Formula  Case  Functional  Remark  Result
bare TiN(100)  ordered monolayer of the thiol C6H5F9S (R-SH → RS* + ½ H2, R = 1H,1H,2H,2H-perfluorohexyl), 2.8 molecules per nm², 1 per cell  rev-vdW-DF2  -  number of gauche bonds in the tails 0 per cell; mean number of bonds to the surface 2 per molecule; mean bond length from the molecule's S to the surface's Ti 2.63 Å
OH-terminated 4H-SiC(0001), one OH per outermost Si atom  ordered monolayer of the aminosilane C16H34F3NSi (O-H* + R-SiMe2(NMe2) → O-SiMe2R* + HNMe2, R = 12,12,12-trifluorododecyl), surface density 3.05 molecules per nm², 1 in each cell  rev-vdW-DF2  on the hexagonally stacked one of this polytype's two terraces; the reference surface relaxed to a lower form  number of gauche bonds in the tails 0 per cell; mean number of bonds to the surface 1 per molecule; bond length from the molecule's Si to the surface's O 1.69 Å
Ru(0001) (clean surface)  ordered monolayer of the carboxylic acid C7H5F9O2 (R-COOH → RCOO* + ½ H2, R = 1H,1H,2H,2H-perfluorohexyl), surface density 2.65 molecules per nm², 1 in each cell  rev-vdW-DF2  -  number of gauche bonds in the tails 0 per cell; mean number of bonds to the surface 2 per molecule; mean bond length from the molecule's O to the surface's Ru 2.09 Å
pristine MgO(100)  ordered monolayer of the thiol C10H5F17S (R-SH → RS* + H*, R = 1H,1H,2H,2H-perfluorodecyl, H* on a surface anion), surface density 2.84 molecules per nm², 1 in each cell  rev-vdW-DF2  protons moved, so the layer isn't quite the equation's product  number of gauche bonds in the tails 1 per cell; mean number of bonds to the surface 1 per molecule; bond length from the molecule's S to the surface's Mg 2.77 Å